Simulation summary

At the DD-r2SCANH with spin-orbit coupling level, YThTeBr5 (Pm) shows a calculated energy band gap of 3.0 eV.

According to r2SCAN meta-GGA, Sc2Hf2Os2Cu (I4mm) has a mean atomic volume of 18 Å³/atom.

At the HSE06 hybrid DFT level, K2AuRhCl6 (Fm-3m) shows a calculated energy band gap of 1.0 eV.

According to r2SCAN meta-GGA, AgCuO2 (R3) has a formation energy from the elements of -0.4 eV/atom.